Task: estimate the r2SCAN result for In3 Na3 O8 Rh1 (R-3m).
Answer: conduction-band effective mass 4.60 mₑ

Task: estimate the r2SCAN result for H7 O9 P3 Rb2 (P-1).
Answer: enthalpy of formation -1.63 eV/atom

Task: estimate the r2SCAN result for Ti8MnSi2 (Immm).
Answer: shortest Ti–Mn distance 2.35 angstrom, shortest Ti–Si distance 2.71 angstrom and closest Ti–Ti contact distance 2.77 angstrom

Task: estimate the r2SCAN result for Hf2 Sc3 Zr1 (P21/m).
Answer: enthalpy of formation 0.02 eV/atom